{"formula": "Ru atom dissolved interstitially in amorphous TaN", "case": "relaxation started from the biggest holes in the network, averaged over sites", "xc": "r2SCAN meta-GGA", "remark": "this method missed its lab check; a learned potential made the glass; some hops end in hardly any well; single hops understate the barrier to diffusion", "barrier of the easiest single hop [eV]": 1.61, "solution energy at the easiest hop's saddle (against bulk Ru) [eV]": 2.39}
{"formula": "Ru atom dissolved interstitially in amorphous Ru37Ta37N26", "case": "relaxation started from the biggest holes in the network, averaged over sites", "xc": "RPBE on r2SCAN geometries", "remark": "the same calculation in r2SCAN missed its lab check; a learned potential made the glass; single hops understate the barrier to diffusion", "barrier of the easiest single hop [eV]": 1.34, "solution energy at the easiest hop's saddle (against bulk Ru) [eV]": 2.41}
{"formula": "an extra Rh atom in amorphous TaN", "case": "relaxed from the largest voids, mean over sites", "xc": "RPBE on r2SCAN geometries", "remark": "the same calculation in r2SCAN missed its lab check; a learned potential made the glass; single hops understate the barrier to diffusion", "barrier of the easiest single hop [eV]": 1.90, "solution energy at the easiest hop's saddle (against bulk Rh) [eV]": 2.40}
{"formula": "an extra Al atom in amorphous W39Si23N38", "case": "relaxed from the largest voids, mean over sites", "xc": "r2SCAN meta-GGA", "remark": "this method missed its lab check; a learned potential made the glass; the glass settled further at some sites; single hops understate the barrier to diffusion", "barrier of the easiest single hop [eV]": 1.31, "solution energy at the easiest hop's saddle (against bulk Al) [eV]": 0.46}
{"formula": "Mo atom dissolved interstitially in amorphous Hf41Si11N48", "case": "relaxation started from the biggest holes in the network, averaged over sites", "xc": "RPBE on r2SCAN geometries", "remark": "the same calculation in r2SCAN missed its lab check; a learned potential made the glass; single hops understate the barrier to diffusion", "barrier of the easiest single hop [eV]": 1.52, "solution energy at the easiest hop's saddle (against bulk Mo) [eV]": 2.97}
{"formula": "an extra Si atom in amorphous Ta4N5", "case": "relaxed from the largest voids, mean over sites", "xc": "RPBE on r2SCAN geometries", "remark": "the same calculation in r2SCAN missed its lab check; a learned potential made the glass; the glass settled further at some sites; single hops understate the barrier to diffusion", "barrier of the easiest single hop [eV]": 1.07, "solution energy at the easiest hop's saddle (against bulk Si) [eV]": 1.70}
{"formula": "Au atom dissolved interstitially in amorphous Ru50Ta50", "case": "relaxation started from the biggest holes in the network, averaged over sites", "xc": "r2SCAN meta-GGA", "remark": "this method missed its lab check; a learned potential made the glass; single hops understate the barrier to diffusion", "barrier of the easiest single hop [eV]": 1.44}
{"formula": "Na atom dissolved interstitially in amorphous W2N", "case": "relaxation started from the biggest holes in the network, averaged over sites", "xc": "r2SCAN meta-GGA", "remark": "this method missed its lab check; a learned potential made the glass; other atoms move most in some hops; single hops understate the barrier to diffusion", "barrier of the easiest single hop [eV]": 1.74, "solution energy at the easiest hop's saddle (against bulk Na) [eV]": 2.44}
{"formula": "an extra Mo atom in amorphous Ru50Zr50", "case": "relaxed from the largest voids, mean over sites", "xc": "PBEsol on r2SCAN geometries", "remark": "the same calculation in r2SCAN missed its lab check; a learned potential made the glass; some hops end in hardly any well; other atoms move most in some hops; some hops don't start from their lowest state; single hops understate the barrier to diffusion", "barrier of the easiest single hop [eV]": 1.01}
{"formula": "Si atom dissolved interstitially in amorphous Ta4N", "case": "relaxation started from the biggest holes in the network, averaged over sites", "xc": "r2SCAN meta-GGA", "remark": "this method missed its lab check; a learned potential made the glass; single hops understate the barrier to diffusion", "barrier of the easiest single hop [eV]": 2.20, "solution energy at the easiest hop's saddle (against bulk Si) [eV]": 0.81}
{"formula": "an extra Mo atom in amorphous Ru80P20", "case": "relaxed from the largest voids, mean over sites", "xc": "r2SCAN meta-GGA", "remark": "this method missed its lab check; a learned potential made the glass; single hops understate the barrier to diffusion", "barrier of the easiest single hop [eV]": 1.47}
{"formula": "an extra Li atom in amorphous Ru50Ta50", "case": "relaxed from the largest voids, mean over sites", "xc": "RPBE on r2SCAN geometries", "remark": "the same calculation in r2SCAN missed its lab check; a learned potential made the glass; some hops end in hardly any well; single hops understate the barrier to diffusion", "barrier of the easiest single hop [eV]": 0.78}
{"formula": "Sn atom dissolved interstitially in amorphous TaC", "case": "relaxation started from the biggest holes in the network, averaged over sites", "xc": "RPBE on r2SCAN geometries", "remark": "the same calculation in r2SCAN missed its lab check; a learned potential made the glass; the glass settled further at some sites; some hops don't start from their lowest state; single hops understate the barrier to diffusion", "barrier of the easiest single hop [eV]": 2.19, "solution energy at the easiest hop's saddle (against bulk Sn) [eV]": 3.70}
{"formula": "Cu atom dissolved interstitially in amorphous W39Si23N38", "case": "relaxation started from the biggest holes in the network, averaged over sites", "xc": "PBEsol on r2SCAN geometries", "remark": "the same calculation in r2SCAN missed its lab check; a learned potential made the glass; single hops understate the barrier to diffusion", "barrier of the easiest single hop [eV]": 0.89, "solution energy at the easiest hop's saddle (against bulk Cu) [eV]": 1.06}
{"formula": "Be atom dissolved interstitially in amorphous WN", "case": "relaxation started from the biggest holes in the network, averaged over sites", "xc": "PBEsol on r2SCAN geometries", "remark": "the same calculation in r2SCAN missed its lab check; a learned potential made the glass; the glass settled further at some sites; single hops understate the barrier to diffusion", "barrier of the easiest single hop [eV]": 0.82, "solution energy at the easiest hop's saddle (against bulk Be) [eV]": -0.10}
{"formula": "Al atom dissolved interstitially in amorphous Ru50Zr50", "case": "relaxation started from the biggest holes in the network, averaged over sites", "xc": "PBEsol on r2SCAN geometries", "remark": "the same calculation in r2SCAN missed its lab check; a learned potential made the glass; single hops understate the barrier to diffusion", "barrier of the easiest single hop [eV]": 1.11}
{"formula": "an extra W atom in amorphous Ru80P20", "case": "relaxed from the largest voids, mean over sites", "xc": "PBEsol on r2SCAN geometries", "remark": "the same calculation in r2SCAN missed its lab check; a learned potential made the glass; some hops don't start from their lowest state; single hops understate the barrier to diffusion", "barrier of the easiest single hop [eV]": 1.50}
{"formula": "an extra Ti atom in amorphous Cu50Ta50", "case": "relaxed from the largest voids, mean over sites", "xc": "PBEsol on r2SCAN geometries", "remark": "the same calculation in r2SCAN missed its lab check; a learned potential made the glass; some hops end in hardly any well; single hops understate the barrier to diffusion", "barrier of the easiest single hop [eV]": 1.33}
{"formula": "Si atom dissolved interstitially in amorphous Ti38B25N37", "case": "relaxation started from the biggest holes in the network, averaged over sites", "xc": "RPBE on r2SCAN geometries", "remark": "the same calculation in r2SCAN missed its lab check; a learned potential made the glass; some hops don't start from their lowest state; single hops understate the barrier to diffusion", "barrier of the easiest single hop [eV]": 1.62, "solution energy at the easiest hop's saddle (against bulk Si) [eV]": 2.60}
{"formula": "Al atom dissolved interstitially in amorphous Ta4N", "case": "relaxation started from the biggest holes in the network, averaged over sites", "xc": "r2SCAN meta-GGA", "remark": "this method missed its lab check; a learned potential made the glass; single hops understate the barrier to diffusion", "barrier of the easiest single hop [eV]": 2.12, "solution energy at the easiest hop's saddle (against bulk Al) [eV]": 1.71}
{"formula": "W atom dissolved interstitially in amorphous NbN", "case": "relaxation started from the biggest holes in the network, averaged over sites", "xc": "r2SCAN meta-GGA", "remark": "this method missed its lab check; a learned potential made the glass; the glass settled further at some sites; some hops don't start from their lowest state; single hops understate the barrier to diffusion", "barrier of the easiest single hop [eV]": 1.89, "solution energy at the easiest hop's saddle (against bulk W) [eV]": 3.29}
{"formula": "Rh atom dissolved interstitially in amorphous Ir45Ta55", "case": "relaxation started from the biggest holes in the network, averaged over sites", "xc": "RPBE on r2SCAN geometries", "remark": "the same calculation in r2SCAN missed its lab check; a learned potential made the glass; single hops understate the barrier to diffusion", "barrier of the easiest single hop [eV]": 1.37}
{"formula": "W atom dissolved interstitially in amorphous TaB2", "case": "relaxation started from the biggest holes in the network, averaged over sites", "xc": "RPBE on r2SCAN geometries", "remark": "the same calculation in r2SCAN missed its lab check; a learned potential made the glass; the glass settled further at some sites; other atoms move most in some hops; single hops understate the barrier to diffusion", "barrier of the easiest single hop [eV]": 2.79, "solution energy at the easiest hop's saddle (against bulk W) [eV]": 3.30}
{"formula": "Sn atom dissolved interstitially in amorphous Ta75Si25", "case": "relaxation started from the biggest holes in the network, averaged over sites", "xc": "PBEsol on r2SCAN geometries", "remark": "the same calculation in r2SCAN missed its lab check; a learned potential made the glass; single hops understate the barrier to diffusion", "barrier of the easiest single hop [eV]": 1.42, "solution energy at the easiest hop's saddle (against bulk Sn) [eV]": 3.33}